Calculated properties

Within PBE, Mn2NiZnAl4 [Pmmm, orthorhombic] (-1.5% (001) biaxial strain) is found to have a maximum first-shell Mn–neighbour separation r_max of 2.766 Å and a strain perpendicular to the (001) plane of 2.511 %.
MoMn3O8 [P2/m, monoclinic] (-2% (001) biaxial strain) was studied in PBE, where its maximum first-shell Mn–neighbour separation r_max equals 1.957 Å and its strain perpendicular to the (001) plane equals 2.256 %.
Within PBEsol, MnFe2Pt4Ni5 [Pmmm] (-1% uniaxial strain along [100]) is found to have a maximum first-shell Mn–neighbour separation r_max of 2.612 Å and a mean strain normal to the load axis of 0.369 %.
Within PBEsol, V3Mn3Sn2 [Amm2, orthorhombic] (-0.8% (001) biaxial strain) is found to have a maximum first-shell Mn–neighbour separation r_max of 2.773 Å and a strain perpendicular to the (001) plane of 0.823 %.
MnFePtPd [Cmmm, orthorhombic] (+1% (001) biaxial strain) was studied in PBEsol, where its maximum first-shell Mn–neighbour separation r_max equals 2.738 Å and its strain perpendicular to the (001) plane equals -0.589 %.
MnFePtNi [Cmmm] (at 4.5 GPa) was studied in LDA, where its maximum first-shell Mn–neighbour separation r_max equals 2.101 Å and its ΔV/V0 equals -1.758 %.
Within PBEsol, MnFeNi6 [Cmmm, orthorhombic] (+1.5% (001) biaxial strain) is found to have a maximum first-shell Mn–neighbour separation r_max of 2.528 Å and a strain perpendicular to the (001) plane of -1.702 %.
Within PBE, MnFe2Co [C2/m] (-2.4% uniaxial strain along [100]) is found to have a maximum first-shell Mn–neighbour separation r_max of 2.475 Å and a mean strain normal to the load axis of 0.654 %.
Within PBE, MnFeCoNi [P2/m, monoclinic] (-0.75% (001) biaxial strain) is found to have a maximum first-shell Mn–neighbour separation r_max of 2.503 Å and a strain perpendicular to the (001) plane of 0.096 %.
MnFePd3Ni3 [Pmmm, orthorhombic] (uniaxial strain ∥ [010]: +2.4%) was studied in r2SCAN, where its maximum first-shell Mn–neighbour separation r_max equals 2.771 Å and its mean strain normal to the load axis equals -0.812 %.
Within PBEsol, NaLiMn3O6 [C2] (+2% uniaxial strain along [100]) is found to have a maximum first-shell Mn–neighbour separation r_max of 2.221 Å and a mean strain normal to the load axis of -0.347 %.
Within PBEsol, MnZnS2 [Cm, monoclinic] (-0.75% (001) biaxial strain) is found to have a maximum first-shell Mn–neighbour separation r_max of 2.363 Å and a strain perpendicular to the (001) plane of 0.618 %.
MgMnOS [Cm, monoclinic] (uniaxial strain ∥ [100]: +2.4%) was studied in PBE, where its maximum first-shell Mn–neighbour separation r_max equals 2.419 Å and its mean strain normal to the load axis equals -0.549 %.
Within PBE, ScMnCo [Amm2, orthorhombic] (+1% (100) biaxial strain) (remark: doubtful) is found to have a maximum first-shell Mn–neighbour separation r_max of 2.541 Å and a strain perpendicular to the (100) plane of -0.598 %.
sidorenkite (Na3MnCPO7) (uniaxial strain ∥ [010]: +1.6%) was studied in PBEsol, where its maximum first-shell Mn–neighbour separation r_max equals 2.338 Å and its mean strain normal to the load axis equals -0.363 %.
Within PBEsol, MnFeNi2 [Pmmm] (+1% biaxial strain in the (001) plane) is found to have a maximum first-shell Mn–neighbour separation r_max of 2.515 Å and a strain perpendicular to the (001) plane of -0.559 %.
MnFe4Ni11 [Cm, monoclinic] (-1.2% (010) biaxial strain) was studied in PBE, where its maximum first-shell Mn–neighbour separation r_max equals 2.559 Å and its strain perpendicular to the (010) plane equals 1.415 %.
Within PBEsol, MnFe2Pd4Ni5 [Pmm2, orthorhombic] (-1.2% (100) biaxial strain) is found to have a maximum first-shell Mn–neighbour separation r_max of 2.758 Å and a strain perpendicular to the (100) plane of 1.377 %.
Within PBEsol, manganese monotelluride [Cmcm, orthorhombic] (uniaxial strain ∥ [010]: -2%) is found to have a maximum first-shell Mn–neighbour separation r_max of 2.917 Å and a mean strain normal to the load axis of 0.972 %.
NbMnB4 [Pmmm, orthorhombic] (uniaxial strain ∥ [010]: +1.5%) was studied in PBEsol, where its maximum first-shell Mn–neighbour separation r_max equals 2.363 Å and its mean strain normal to the load axis equals -0.270 %.
NiMn [Amm2, orthorhombic] was studied in PBEsol, where its maximum first-shell Mn–neighbour separation r_max equals 2.508 Å.
Within PBE, MnCoB8 [P2/m, monoclinic] (+3% (001) biaxial strain) is found to have a maximum first-shell Mn–neighbour separation r_max of 2.329 Å and a strain perpendicular to the (001) plane of -1.181 %.
Within PBE, Ta2VMn [P2/m] (+2% biaxial strain in the (001) plane) is found to have a maximum first-shell Mn–neighbour separation r_max of 3.165 Å and a strain perpendicular to the (001) plane of -1.902 %.
MnFe2CoNi8 [C2/m, monoclinic] (uniaxial strain ∥ [100]: +1%) was studied in PBE, where its maximum first-shell Mn–neighbour separation r_max equals 2.530 Å and its mean strain normal to the load axis equals -0.259 %.
MnFeCo2Ni4 [C2/m] (-2.4% uniaxial strain along [001]) was studied in PBEsol, where its maximum first-shell Mn–neighbour separation r_max equals 2.471 Å and its mean strain normal to the load axis equals 0.674 %.
Within PBEsol, MnPd2 [Pnma, orthorhombic] (-1% (001) biaxial strain) is found to have a maximum first-shell Mn–neighbour separation r_max of 2.810 Å and a strain perpendicular to the (001) plane of 0.822 %.
SrHfMn2Ga10 [Pmmm, orthorhombic] was studied in LDA, where its maximum first-shell Mn–neighbour separation r_max equals 2.460 Å.
Mn3Fe3Ga2 [Amm2] (+3% biaxial strain in the (010) plane) was studied in PBEsol, where its maximum first-shell Mn–neighbour separation r_max equals 2.717 Å and its strain perpendicular to the (010) plane equals -2.221 %.
MnZnAl4Te8 [C2, monoclinic] (+0.5% (001) biaxial strain) was studied in PBEsol, where its maximum first-shell Mn–neighbour separation r_max equals 2.677 Å and its strain perpendicular to the (001) plane equals -0.446 %.
MnFeGe2 [P21, monoclinic] (uniaxial strain ∥ [100]: -1.6%) was studied in PBE, where its maximum first-shell Mn–neighbour separation r_max equals 2.904 Å and its mean strain normal to the load axis equals 0.417 %.
Within PBEsol, Mn2IrCo [C2/m, monoclinic] (+2% (001) biaxial strain) (remark: not the ground state) is found to have a maximum first-shell Mn–neighbour separation r_max of 2.612 Å and a strain perpendicular to the (001) plane of -1.401 %.
Within PBE, Mn2AlO4 [Imma, orthorhombic] (+1.5% (001) biaxial strain) is found to have a maximum first-shell Mn–neighbour separation r_max of 2.189 Å and a strain perpendicular to the (001) plane of -1.318 %.